With PBEsol, we obtain for zinc tungsten nitride (ZnWN2) (space group P6_3/mmc) a Hill shear modulus of 117.9 GPa, a VRH-averaged elastic modulus E of 311.0 GPa, a C11 of 572.1 GPa, a C12 of 206.9 GPa and a C13 of 138.0 GPa.
With rVV10, we obtain for Cl substituting for S (site 8 of 10) in Hf2ZrTi2S10 (space group P3m1) (1 in 30) (remark: doubtful) a net spin magnetisation per cell of 0.428 μB and a largest atomic spin magnetic moment of 0.061 μB.
Calculations on the (1 0 0) face of cadmium zinc sulfide (Cd3Zn2S5) (space group C2) (13.4 Å thick layer) with LDA yield a conduction band minimum below the vacuum level of 5.00 eV.
Calculations on the (1 0 0) face of Au-Ag-Sn-Bi compound Au2Ag2SnBi (space group I4mm) (6.2 Å thick layer) with r2SCAN yield a surface energy of 0.69 J m⁻².